Simulation summary

formula	space group	theory	remark	largest local moment [μB]	magnetization [T]	magnitude of the spin polarization at the Fermi level [%]	ferromagnetic stabilization energy relative to the lowest competing magnetic order [meV per magnetic atom]
Cr3FeAs4	P2/m, monoclinic	DFT-r2SCAN	-	3.04	0.57	28	-16
ScGa	Cmcm, orthorhombic	DFT-r2SCAN	the magnetic order is undecided	0.10	0.06	24	2